Computed values

CCHCHC(C)O(a) → CHCHC(a) + CCO(a) on the rhodium (211) surface
functional: rev-vdW-DF2
C–C distance at the transition state (breaking bond): 1.96 angstrom
magnitude of the TS imaginary frequency with the slab atoms held fixed: 340 1/cm
net adsorbate charge at the transition state from Bader analysis: -0.90 e
ΔE_ZPE‡ for the forward reaction: -0.08 eV

single Ru adatom on the W(110) surface alloy with 25 at.% Ti in the outermost layer
functional: PBEsol
remark: not checked against measurements; the added element's arrangement is assumed
activation energy for adatom hopping along the easiest direction: 1.118 eV

H/Ru(0001) (1 ML, fcc hollow), intact adsorbed 1,2,4-triazole, adsorbed at a surface density of 0.99 × 10¹⁴ per cm²
functional: r2SCAN on r2SCAN+rVV10 geometries
post-adsorption work function φ: 4.50 eV

gaseous BCl2(NSi2H6), name: dichloro(disilylamino)borane
functional: B2GP-PLYP-D3(BJ)//ωB97X-D3(BJ)
IE_v: 10.51 eV

gas-phase reaction AlH2Br → AlBr + H2
functional: r2SCAN+rVV10//PBE0-D3(BJ)
remark: the same calculation in ωB97M-V missed its lab check on main-group barriers
transition-state enthalpy relative to reactants at 298 K, one step: 288.7 kJ/mol

gaseous W(C6H6)(CO)2, name: (benzene)dicarbonyltungsten
functional: ωB97M-V without VV10//ωB97X-D3(BJ)
remark: not checked against measurements
mean static electronic polarizability ⟨α⟩: 21.1 Å³

the aqueous cleavage of the Si-O bond of Si(OH)3-OSi(OH)3 (a cluster model of SiO2) by OH⁻, 4 further explicit waters, etchant at 1 mol/L, associative path
functional: ωB97M-V/SMD//B3LYP-D4
remark: this method missed its lab check
ΔE‡_elec(gas) contribution to ΔG‡ (25 °C): 60.9 kJ/mol
continuum solvation correction ΔΔG_solv to the free-energy barrier at 25 °C: -4.4 kJ/mol
zero-point vibrational energy (ZPVE) contribution to the Gibbs energy of activation at 25 °C: -1.6 kJ/mol
thermal enthalpy term in the activation free energy at 25 °C: -6.8 kJ/mol
entropic contribution (−TΔS‡) to the Gibbs free energy of activation at 25 °C: 17.2 kJ/mol

OH-bearing a-SiO2 + 2.8 HF(ads)/nm² in a rearranged geometry, periodic surface cell, 1.45 nm² in area
functional: r2SCAN+rVV10
remark: a rebuilt layer, which a real surface needn't reach; one patch of a glass that a learned potential made
mean Bader charge of added H bonded to 1 O: 0.65 e
mean H-O bond length for added H bonded to 1 O: 0.976 angstrom

aminated (001) surface of monoclinic HfO2 with bridging NH2 and OH densities of 3.8 and 3.8 nm⁻², respectively, reaction BuSH → SBu* + H* (by S-H scission; BuSH = butanethiol), at a gas pressure of 10 Pa, in a 1.06 nm² simulation cell
functional: transition-state theory on ωB97M-V//r2SCAN+rVV10
remark: r2SCAN+rVV10 missed its lab check on sticking probabilities; the product can fall back, so it assumes a further step that takes 1 s; the slab has a lower form; with estimated vibrations
log10 of the site-normalized net reaction rate in s⁻¹ at 150 °C, with competing channels neglected: -4.8
log10 of the site-normalized net reaction rate in s⁻¹ at 250 °C, with competing channels neglected: -6.6
log10 of the site-normalized net reaction rate in s⁻¹ at 350 °C, with competing channels neglected: -7.8
log10 of the site-normalized net reaction rate in s⁻¹ at 450 °C, with competing channels neglected: -8.7

aqueous conversion of [Cu(C4H5NO4)(H2O)]⁻ (T-shaped, singlet, ligand bound by 1 amine N and 1 carboxyl O) to [Cu(C4H6NO4)(OH)]⁻ (linear, singlet, ligand bound by 1 amine N, protonated at carboxyl O), balanced by liquid water; ligand, in any protonation state: L-aspartate
functional: r2SCAN-D4/SMD//B3LYP-D4 with no outer waters
remark: not checked against measurements
Gibbs energy change under standard-state conditions at 25 °C: -1.9 kJ/mol

CH3N(CH2)CH2 on the Al/Sc-terminated (111) surface of Al3Sc
functional: rev-vdW-DF2
q_ads (Bader): -1.33 e
Δφ on adsorption at 1.16 nm² per adsorbate: -0.64 eV
highest adsorbate normal-mode frequency (harmonic approximation): 3027 1/cm

scission of chemisorbed SiClF into adsorbed SiCl and adsorbed F on CsCl-type RuSi(110) with Ru/Si termination
functional: optB88-vdW//rev-vdW-DF2
remark: the same calculation in rev-vdW-DF2 missed its lab check
ETS − EIS, with the adsorbed reactant as initial state: 0.70 eV